m-HfO2, Re(Hf), spin magnetic moments of 2 and 3 μB in charge states +1 and 0, respectively
functional: HISS
remark: a lower electronic state was found; such barriers missed their lab check, and real ones can be far lower
electron capture barrier Eb (classical, CCD, initial charge state q = +1): 0.42 eV
electron capture barrier from Marcus theory (initial charge state +1): 0.36 eV

β-Si3N4, S(N), N site in a shell of 3 Si, mean radius 1.73 Å, charge states +1 and 0 with net moments of 0 μB and 1 μB respectively
functional: hybrid DFT (HSE06)
remark: one charge is never the lowest (negative U); one vibration describes it poorly; from an extrapolated curve; such barriers missed their lab check, and real ones can be far lower
electron capture barrier Eb (classical, CCD, initial charge state q = +1): 0.07 eV
electron capture barrier from Marcus theory (initial charge state +1): 0.07 eV
Marcus activation energy for hole capture by the defect in charge state 0: 0.31 eV